Computed values

Q: What does N12-SX give for AgBSe$_2$ [P-1]?
A: The electron effective mass m* is 0.38 m₀.

Q: What does PBEsol give for Ag$_2$CdGeS$_3$Te [P1]?
A: The electron effective mass m* is 0.09 m₀.

Task: estimate the r2SCAN+D3(BJ) result for AlGa$_4$InS$_5$Se [Cm] (remark: doubtful).
Answer: electron effective mass m* 0.23 m₀

Q: What does LDA give for a free-standing 2D crystal of ClScSe [Pmmn] (1 layer) (remark: doubtful)?
A: The electron effective mass m* is 1.42 m₀.

Task: estimate the PBEsol result for LuScO$_3$ (lutetium scandate) [P6$_3$/mmc].
Answer: electron effective mass m* 0.88 m₀

Task: estimate the PBEsol result for AsCaO$_8$PSr$_2$ [R3m].
Answer: electron effective mass m* 0.47 m₀

Task: estimate the PBEsol result for LaMo$_2$N$_6$Y [Pm].
Answer: electron effective mass m* 0.81 m₀

Q: What does HSE06 give for Cl$_6$GeMnTl$_2$ [R-3] (remark: not the ground state; doubtful)?
A: The electron effective mass m* is 0.50 m₀.

Task: estimate the PBEsol+D3(BJ) result for AgI$_2$In$_4$LiSe$_6$ [P1].
Answer: electron effective mass m* 0.16 m₀

Q: What does PBEsol give for Ca$_2$O$_8$Zr$_3$ [C2/m]?
A: The electron effective mass m* is 1.04 m₀.

Q: What does SCAN+rVV10 give for HgMg$_2$S$_2$Se$_2$Zn [C2]?
A: The electron effective mass m* is 0.18 m₀.

Q: What does mBEEF give for a sheet of SnSSe [C2/c] (3 layers) (remark: doubtful)?
A: The electron effective mass m* is 0.41 m₀.

Q: What does PBEsol give for Mg2AlGa3S4Se4 [P1]?
A: The electron effective mass m* is 0.22 m₀.

Q: What does WC give for Cd3Zn2TeSe4 [Cm]?
A: The electron effective mass m* is 0.06 m₀.

Task: estimate the r²SCAN result for AuCsPRb [Ama2] (remark: doubtful).
Answer: electron effective mass m* 0.48 m₀

Q: What does rVV10 give for a free-standing 2D crystal of I$_2$La$_2$Pb [P-3m1] (1 layer) (remark: doubtful: the gap is so narrow that the bands may be inverted)?
A: The electron effective mass m* is 0.24 m₀.

Q: What does v2-sregTM give for Ga$_2$PoTe$_3$Zn [Cm]?
A: The electron effective mass m* is 0.30 m₀.

Q: What does TASK give for In$_2$SeTe [P-3m1]?
A: The electron effective mass m* is 0.17 m₀.

Q: What does rev-vdW-DF2 give for a free-standing 2D crystal of BiCuP$_2$Se$_6$ [R-3] (2 layers)?
A: The electron effective mass m* is 0.13 m₀.

Task: estimate the HSE06 result for BaTiS4 [C2/c] (remark: doubtful).
Answer: electron effective mass m* 2.15 m₀

Q: What does r2SCAN+D3(BJ) give for Sn4PtS8Se2 [Cm] (remark: doubtful)?
A: The electron effective mass m* is 0.88 m₀.

Q: What does optPBE-vdW give for In4AlP4As [I-4m2]?
A: The electron effective mass m* is 0.07 m₀.

Q: What does r²SCAN give for Ga2AlBAs4 [R3m]?
A: The electron effective mass m* is 0.11 m₀.

Q: What does r2SCAN-L give for BaSeSrTe [R3m]?
A: The electron effective mass m* is 0.42 m₀.

Task: estimate the r²SCAN result for Mo$_2$OsTe$_4$ [P-1].
Answer: electron effective mass m* 0.75 m₀

Q: What does PBEsol give for Sr5Nb4O15 [P-3m1]?
A: The electron effective mass m* is 0.77 m₀.

Task: estimate the LDA result for Au$_4$In$_4$Se$_5$Te$_3$ [P1].
Answer: electron effective mass m* 0.30 m₀

Task: estimate the LDA result for Be$_2$CuGaSe$_4$ [I-42m].
Answer: electron effective mass m* 0.15 m₀

Q: What does WC give for wolframite-type gallium niobate?
A: The electron effective mass m* is 1.03 m₀.

Task: estimate the r²SCAN result for N$_2$S$_2$SeY$_4$ [C2/m].
Answer: electron effective mass m* 1.14 m₀

Task: estimate the GLLB-SC result for Ba$_2$Cl$_2$PTl [P-6m2].
Answer: electron effective mass m* 0.56 m₀

Task: estimate the PBEsol result for AsB$_5$P$_2$Sb$_2$ [C2] (remark: doubtful).
Answer: electron effective mass m* 0.29 m₀